Computed values

Compound; Space group; System; Theory; Remark; Result
Σ13 (320)[001] symmetric tilt grain boundary in rock-salt TaC; -; -; RPBE; not checked against measurements; work of separation of the interface 1.99 J/m2
free-standing (001) slab of monoclinic (P21/c) HfO2 with 6 cation layers; -; with 2 × (O added as a peroxide) on each face per 26 Å² cell; one-shot HSE06 on r²SCAN+rVV10 orbitals and geometries; "this method missed its lab check; the k-mesh can miss a band edge"; mean bulk-based ionization potential (IP) of the top and bottom surfaces 9.64 eV
α-aluminum(III) oxide; R-3c; N_O–V_O center, charge +2, spin 1/2, about C1 symmetry, nucleus: O with 4 Al at 1.83 to 2.03 Å, 2.78 Å from the atom with the most spin; r²SCAN on HSE06 geometries; in a test radical the isotropic part was over 25% off the all-electron value; "isotropic ¹⁷O hyperfine constant A_iso -10.9 MHz; ¹⁷O dipolar hyperfine coupling T (A∥ = a_iso + 2T) -5.96 MHz"
(2×1) Si(100) with H on every dimer atom, one each, plus 5.1 adsorbed HCl per nm²; -; reaction HCl(g) → HCl(surface, split or whole), 1.18 nm² cell; RPBE//r²SCAN+rVV10; "r2SCAN+rVV10 missed its lab check on metals; a rebuilt layer, which a real surface needn't reach"; "cumulative average reaction energy up to this coverage, starting from zero -0.52 eV; incremental reaction energy, averaged from 3.4 per nm² up to this coverage -0.62 eV"
the gas-phase dissociative electron attachment e⁻ + Co(OMe)2 → Co(OMe) + OCH3⁻; -; -; PBE0-D3(BJ)//ωB97X-D3(BJ); "not checked against measurements; a ground state's spin is unsure"; Eth (thermochemical, 0 K) 2.37 eV
α-cristobalite SiO2(101) with 4.9 NH2 per nm²; -; reaction NH2* + BuSH → SBu* + NH3 (BuSH = butanethiol), 1.63 nm² cell; r²SCAN+rVV10; "the slab has a lower form; the surface is metastable, as it has a lower form"; "atoms-in-molecules (AIM) charge of the reacting Si atom at the transition state 3.30 e; atoms-in-molecules (AIM) charge of the reacting N atom at the transition state -1.49 e; atoms-in-molecules (AIM) charge of the reacting S atom at the transition state -0.65 e; atoms-in-molecules (AIM) charge of the reacting H atom at the transition state 0.47 e"
N_i at the (131) twin in C54 TiSi2; -; one solute atom per 0.73 nm², with a the shortest axis and c the longest; r²SCAN; not checked against measurements; "change in Griffith work of interfacial separation per solute atom (Rice-Wang, negative if embrittling), solute at the energetically preferred site on either fracture surface -1.17 eV; segregation-induced change in ideal work of fracture per unit area, solute at its most stable site on either fracture surface -0.26 J/m2; free-surface segregation energy ΔE_seg^FS in TiSi2, relative to the solute on an interstitial bulk site, for the most stable site on either fracture surface (negative = segregation favored) -2.17 eV"
gas-phase reaction PBr3 + NH3 → PBr2(NH2) + HBr; -; -; ωB97M-V//PBE0-D3(BJ); "not checked against measurements; the barrier from the reactants' complex may be much higher"; "single-step enthalpy of the transition state relative to separated reactants at 298 K 26.1 kJ/mol; ΔG^‡ at 298 K, 1 bar for one step, referenced to isolated reactants 69 kJ/mol; ΔG^‡ at 500 K, 1 bar for one step, referenced to isolated reactants 99 kJ/mol; ΔG^‡ at 700 K, 1 bar for one step, referenced to isolated reactants 129 kJ/mol"
pristine Cu(111); -; "reaction Ru(dmbd)(CO)3 → Ru(CO)3* + dmbd* (Ru(dmbd)(CO)3 = tricarbonyl(2,3-dimethylbutadiene)ruthenium) at a full inhibitor layer of ethanol (bound by EtOH → C2H5O* + ½ H2; 4.7 per nm²), less one molecule per cell,, 1.48 nm² cell, gas at 10 Pa"; transition-state theory on optB88-vdW//r²SCAN+rVV10; "not checked against measurements; from a constrained structure, not a true saddle; the inhibitors move aside, over an unknown barrier; with estimated vibrations"; "kB T² d ln k/dT for the reaction from the adsorbed state at 250 °C 0.78 eV; log10 of the rate constant from the adsorbed state in s⁻¹ at 250 °C 3.5; log10(k_−1/s⁻¹) for the reverse step at 250 °C 2.5; log10 of the gross forward rate per site in s⁻¹ at 250 °C, not corrected for the reverse reaction -3.8"
aluminium nitride; -; Li_Al defect; r²SCAN with HSE06 band edges + a polaron self-interaction correction; -; "ZPL position for electron capture by a center of charge -1 3.45 eV; Franck-Condon shift dFC for capture of an electron by a center of charge -1 0.79 eV; ⟨ħω⟩ (e⁻ capture, initial q = -1) 76 meV; Huang–Rhys factor (lower bound) for electron capture in the -1 charge state 10.4; classical activation energy for non-radiative electron capture by a centre of charge -1 2.23 eV; PL FWHM (300 K, electron capture, initial charge -1) 0.61 eV"
clean NiO(100); -; "etch step *Ni + *OH + HCl(g) → *Ni-Cl + H2O(g) (HCl turning OH into H2O; once the site has reacted with 1 HCl), 1.38 nm² cell"; r²SCAN+rVV10; no Hubbard U; "Ni-Cl separation at the saddle point (bond formed in the reaction) 2.41 Å; O-H separation at the saddle point (bond formed in the reaction) 1.31 Å; chlorine-hydrogen distance in the transition-state geometry, for the bond that breaks 1.49 Å; O–Ni separation at the saddle point (shortest of 3 bonds broken in the reaction) 2.22 Å; O–Ni separation at the saddle point (longest of 3 bonds broken in the reaction) 2.29 Å; lower bound on the magnitude of the transition-state imaginary frequency 504 cm⁻¹"
O-site N dopant in amorphous InGaZnO (In/Ga/Zn = 2/1/1); -; at an O site originally bonded to Ga at 1.83 Å, Ga at 1.88 Å, In at 2.12 Å, Fermi level at the conduction band minimum, against ½N2 and ½O2; r²SCAN; "a learned potential made the glass; not checked against measurements, and a related check on crystals missed; a single hole may be bound too weakly; one site in one model"; E_f (q = 0) 4.67 eV